Within r2SCAN-D4/SMD//B3LYP-D4 with 12 explicit outer waters, the aqueous one-electron couple [TiF3(OH)2]⁻ + e⁻ ⇌ [TiF3(OH)2]²⁻ (remark: the method's mean absolute error on like measurements is 0.30 V) is found to have a standard reduction potential vs SHE of -1.35 V. Within ωB97M-V/SMD//B3LYP-D4 with no outer waters, the 2-electron reduction of aqueous [TeO2F2(OH)2]²⁻, with uptake of 2 H⁺, to [TeO2F2]²⁻ and 2 H2O (remark: this method missed its lab check; the method's mean absolute error on like measurements is 0.49 V) is found to have a standard reduction potential vs SHE of 1.07 V. Within r2SCAN-D4/SMD//B3LYP-D4 with 12 explicit outer waters, the aqueous [WOCl2(OH)2(H2O)]⁻,H⁺/[WCl2(OH)3(H2O)]⁻ couple (one e⁻) (remark: the method's mean absolute error on like measurements is 0.30 V) is found to have a standard reduction potential vs SHE of -0.71 V. Within PBE0-D3(BJ)/SMD//B3LYP-D4 with 12 explicit outer waters, the half-cell reaction [Cu(C2H3O3)(H2O)4]⁺(aq) + e⁻ ⇌ [Cu(C2H3O3)(H2O)](aq) + 3 H2O in water (ligand, in any protonation state: glycolate) (remark: the method's mean absolute error on like measurements is 0.19 V) is found to have a standard reduction potential vs SHE of 0.16 V. Within r2SCAN-D4/SMD//B3LYP-D4 with 12 explicit outer waters, the electrochemical reduction of [Sn(C2O4)(OH)3(H2O)]⁻(aq) to [Sn(C2O4)(OH)(H2O)]⁻(aq) + 2 H2O by 2 e⁻ and 2 H⁺ (ligand, in any protonation state: oxalate) (remark: the method's mean absolute error on like measurements is 0.30 V) is found to have a standard reduction potential vs SHE of 0.05 V. Within ωB97M-V/C-PCM//B3LYP-D4 with no outer waters and a literature proton hydration energy, the aqueous half-reaction [Cu(NH3)3(H2O)3]³⁺ + e⁻ ⇌ [Cu(NH3)3(H2O)2]²⁺ + H2O (remark: the same calculation in ωB97M-V/SMD missed its lab check) is found to have a standard reduction potential vs SHE of 3.31 V. Within ωB97M-V/C-PCM//B3LYP-D4 with no outer waters and a literature proton hydration energy, the aqueous half-reaction [TiCl(OH)3(H2O)2] + e⁻ ⇌ [TiCl(OH)3(H2O)2]⁻ (remark: the same calculation in ωB97M-V/SMD missed its lab check) is found to have a standard reduction potential vs SHE of -0.68 V. the aqueous one-electron couple [TiF2(OH)3(H2O)]⁻ + e⁻ ⇌ [TiF2(OH)3(H2O)]²⁻ was studied in r2SCAN-D4/SMD//B3LYP-D4 with no outer waters and a literature proton hydration energy (remark: the same calculation in ωB97M-V/SMD missed its lab check; the method's mean absolute error on like measurements is 0.26 V), where its standard reduction potential vs SHE equals -2.20 V. the one-electron reduction of [CuF2(H2O)4]⁺ to [CuF2(H2O)4] in aqueous solution was studied in r2SCAN-D4/SMD//B3LYP-D4 with 12 explicit outer waters (remark: the method's mean absolute error on like measurements is 0.30 V; a species often fell apart among outer waters; a structure keeps a stray imaginary mode), where its standard reduction potential vs SHE equals 1.61 V. the aqueous half-reaction [TiF3(OH)(H2O)2] + e⁻ ⇌ [TiF3(OH)(H2O)2]⁻ was studied in ωB97M-V/SMD//B3LYP-D4 with 12 explicit outer waters (remark: the method's mean absolute error on like measurements is 0.19 V), where its standard reduction potential vs SHE equals -0.13 V. the aqueous half-reaction [TeOF2(OH)3]⁻ + 2 H⁺ + 2 e⁻ ⇌ [TeF2(OH)3]⁻ + H2O was studied in LC-ωPBE-D3(BJ)/SMD//B3LYP-D4 with no outer waters (remark: the same calculation in ωB97M-V/SMD missed its lab check; the method's mean absolute error on like measurements is 0.44 V), where its standard reduction potential vs SHE equals 1.01 V. the aqueous half-reaction [Cu(NH3)4(H2O)]³⁺ + e⁻ → [Cu(NH3)4(H2O)]²⁺ was studied in r2SCAN-D4/SMD//B3LYP-D4 with 12 explicit outer waters (remark: the method's mean absolute error on like measurements is 0.30 V), where its standard reduction potential vs SHE equals 1.40 V. the aqueous half-reaction [TiOCl2(H2O)3] + H⁺ + e⁻ ⇌ [TiCl2(OH)(H2O)3] was studied in ωB97M-V/C-PCM//B3LYP-D4 with no outer waters (remark: the same calculation in ωB97M-V/SMD missed its lab check; a structure keeps a stray imaginary mode), where its standard reduction potential vs SHE equals 0.40 V. Within ωB97M-V/C-PCM//B3LYP-D4 with no outer waters, the 2-electron reduction of aqueous [PtCl2(OH)4]²⁻, with uptake of 2 H⁺, to [PtCl2(OH)2]²⁻ and 2 H2O (remark: the same calculation in ωB97M-V/SMD missed its lab check) is found to have a standard reduction potential vs SHE of 1.06 V. the aqueous half-reaction [GeF2(OH)2(H2O)2] + 2 H⁺ + 2 e⁻ ⇌ [GeF2(H2O)] + 3 H2O was studied in PBE0-D3(BJ)/SMD//B3LYP-D4 with 12 explicit outer waters (remark: the method's mean absolute error on like measurements is 0.19 V), where its standard reduction potential vs SHE equals -0.05 V. the electrochemical reduction of [GeF2(OH)3]⁻(aq) to [GeF2(OH)]⁻(aq) + 2 H2O by 2 e⁻ and 2 H⁺ was studied in ωB97M-V/SMD//B3LYP-D4 with 12 explicit outer waters plus a DLPNO-CCSD(T) correction found without them (remark: the method's mean absolute error on like measurements is 0.08 V), where its standard reduction potential vs SHE equals -0.16 V. the aqueous half-reaction [Ce(C5H7O2)(H2O)6]³⁺ + H2O + e⁻ ⇌ [Ce(C5H7O2)(H2O)7]²⁺ (ligand, in any protonation state: acetylacetonate) was studied in PBE0-D3(BJ)/SMD//B3LYP-D4 with no outer waters and a literature proton hydration energy (remark: the same calculation in ωB97M-V/SMD missed its lab check; the method's mean absolute error on like measurements is 0.38 V), where its standard reduction potential vs SHE equals 1.88 V. Within ωB97M-V/C-PCM//B3LYP-D4 with no outer waters and a literature proton hydration energy, the aqueous one-electron couple [TiF(OH)4]⁻ + e⁻ ⇌ [TiF(OH)4]²⁻ (remark: the same calculation in ωB97M-V/SMD missed its lab check) is found to have a standard reduction potential vs SHE of -1.65 V. the half-cell reaction [Cu(C5H8NO2)(H2O)3]⁺(aq) + e⁻ ⇌ [Cu(C5H8NO2)(H2O)](aq) + 2 H2O in water (ligand, in any protonation state: L-prolinate) was studied in ωB97M-V/SMD//B3LYP-D4 with 12 explicit outer waters (remark: the method's mean absolute error on like measurements is 0.19 V), where its standard reduction potential vs SHE equals -0.26 V. the aqueous reduction half-cell reaction [WOF3(H2O)2] + H⁺ + e⁻ ⇌ [WF3(OH)(H2O)2] was studied in r2SCAN-D4/SMD//B3LYP-D4 with 12 explicit outer waters (remark: the method's mean absolute error on like measurements is 0.30 V), where its standard reduction potential vs SHE equals -1.01 V. the aqueous reduction half-cell reaction [TiF2(OH)2(H2O)2] + H⁺ + e⁻ ⇌ [TiF2(OH)(H2O)3] was studied in ωB97M-V/SMD//B3LYP-D4 with no outer waters (remark: this method missed its lab check; the method's mean absolute error on like measurements is 0.49 V), where its standard reduction potential vs SHE equals -0.19 V. Within ωB97M-V/SMD//B3LYP-D4 with no outer waters and a literature proton hydration energy, the half-cell reaction [Cu(C6H5O3)(H2O)4]⁺(aq) + e⁻ ⇌ [Cu(C6H5O3)(H2O)](aq) + 3 H2O in water (ligand, in any protonation state: maltolate) (remark: this method missed its lab check; the method's mean absolute error on like measurements is 0.49 V) is found to have a standard reduction potential vs SHE of 0.29 V. Within r2SCAN-D4/SMD//B3LYP-D4 with no outer waters and a literature proton hydration energy, the aqueous half-reaction [Ni(NH3)3(H2O)3]³⁺ + e⁻ → [Ni(NH3)3(H2O)3]²⁺ (remark: the same calculation in ωB97M-V/SMD missed its lab check; the method's mean absolute error on like measurements is 0.26 V) is found to have a standard reduction potential vs SHE of 1.74 V. the aqueous [TiOCl2(OH)(H2O)2]⁻,H⁺/[TiCl2(OH)2(H2O)2]⁻ couple (one e⁻) was studied in ωB97M-V/SMD//B3LYP-D4 with no outer waters (remark: this method missed its lab check; the method's mean absolute error on like measurements is 0.49 V), where its standard reduction potential vs SHE equals -0.08 V. the aqueous half-reaction [Cu(NH3)5(H2O)]³⁺ + e⁻ ⇌ [Cu(NH3)5]²⁺ + H2O was studied in ωB97M-V/C-PCM//B3LYP-D4 with no outer waters and a literature proton hydration energy (remark: the same calculation in ωB97M-V/SMD missed its lab check), where its standard reduction potential vs SHE equals 2.80 V.